Formula, Space group, Functional, Result, measured
Ag2AuSbTe3, Cc, HSE06, calculated E_g (direct) 1.38 eV, -
bismuth oxysulphide, #148, HSE06, calculated E_g (direct) 2.69 eV, -
bismuth zinc titanate, #107, HSE06+D3, calculated E_g (direct) 3.92 eV; ρ_calc 8.12 g/cm^3; formation energy with respect to competing phases 55 meV/atom, -
Ruddlesden-Popper Sr2ZrO4, #139, r²SCAN+rVV10, calculated E_g (direct) 3.89 eV, -
Cs3TlF6, R-3c, HSE06, calculated E_g (direct) 5.78 eV, -
AgAl4BS8, F-43m, HSE06, calculated E_g (direct) 0.86 eV, -
Be2BPN4, #31, HSE06, calculated E_g (direct) 6.65 eV, -
BaAu2SnTe4, #23, HSE06, calculated E_g (direct) 0.37 eV, -
CGSe, #26, HSE06, calculated E_g (direct) 1.08 eV; ρ_calc 5.45 g/cm^3; formation energy with respect to competing phases 13 meV/atom, "CuGaSe2 (chalcopyrite, I-42d): band gap 1.67 eV (direct), density 5.56 g/cm³"
LaLuSe3, Cmcm, r²SCAN+rVV10, calculated E_g (direct) 1.25 eV, -
NaInSe2, #194, HSE06, calculated E_g (direct) 1.92 eV, -
lithium cobalt dioxide, #227, HSE06, calculated E_g (direct) 4.39 eV; ρ_calc 5.18 g/cm^3, "LiCoO2 (α-NaFeO2 type, R-3m): density 5.2 g/cm³ (theoretical (fully dense) value)"
Eu2IrH5, #107, r2SCAN, calculated E_g (direct) 0.19 eV, -
Mg8O7(OH)2, #12, r²SCAN+rVV10, calculated E_g (direct) 5.18 eV, -
K5AuO2I2, #55, HSE06, calculated E_g (direct) 3.45 eV, -
BaAlBO4, #146, r2SCAN, calculated E_g (direct) 4.97 eV, -